Calculated properties

With DFT (r2SCAN), we obtain for Ir7Sn (Fm-3m) a longitudinal sound velocity v$_l$ (polycrystalline) of 5.335 km s⁻¹, a transverse acoustic velocity v$_T$ in polycrystalline form of 3.038 km s⁻¹ and a Debye characteristic temperature from elastic data of 408.9 K.
With evGW0@r²SCAN, we obtain for AsS (C2/c) (at 1.5 GPa) a theoretical energy band gap of 2.00 eV. In the lab, AsS (realgar, P21/c) at ambient pressure shows an optical gap of 2.4 eV (photoconductivity).
With DFT (PBEsol), we obtain for Co$_2$Ag$_2$Ir$_3$ (Cm) (-1.6% biaxial strain in the (001) plane) a longest center-to-vertex distance in the Ir coordination polyhedron of 3.232 Å and an ε$_{zz}$ (z normal to the (001) plane) of 1.794 %.
Calculations on SrCuSe$_2$ (Cmcm) with DFT (PBEsol) yield a formation energy per atom of -1.02 eV/atom.